CuAgAl2O4 (R-3m, rhombohedral) ((1+1) SL) was studied in GGA-PBEsol, where its me* equals 0.72 m_0.
Within r2SCAN meta-GGA, Cd4MgHgSe4Te2 (Pmm2, orthorhombic) ((1+1) SL) is found to have a me* of 0.09 m_0.
Within r2SCAN meta-GGA, Cs2LaReN4 (I-4) is found to have a me* of 0.60 m_0.
Cs2LuScTe4 (R-3m) (2 + 2 superlattice) was studied in HSE06 hybrid DFT, where its me* equals 0.63 m_0.
3R-silver gallium oxide was studied in HSE06 hybrid DFT, where its me* equals 0.35 m_0.
Within HSE06 hybrid DFT, ordered Ba0.5Ca0.5O2 (Cmmm, orthorhombic) ((1+1) SL) is found to have a me* of 0.64 m_0.
Cs2Al2BiAsH2 (P3m1) (1 + 1 superlattice) was studied in DFT-LDA (remark: doubtful: the gap is so narrow that the bands may be inverted), where its me* equals 0.16 m_0.
RbCs2Cu3P2 (R-3m) was studied in GGA-PBEsol, where its me* equals 0.52 m_0.
Within HSE06 hybrid DFT, Cu2AlGaO4 (P-3m1, trigonal) ((1+1) SL) is found to have a me* of 0.54 m_0.
AgGa2S3Br (Cm, monoclinic) was studied in GGA-PBEsol, where its me* equals 0.22 m_0.
Cs2BaSrSb2 (Pmma) (2 + 2 superlattice) was studied in r2SCAN meta-GGA, where its me* equals 0.27 m_0.
Within HSE06 hybrid DFT, MgAlGaSe4 (P2, monoclinic) ((2+2) SL) is found to have a me* of 0.20 m_0.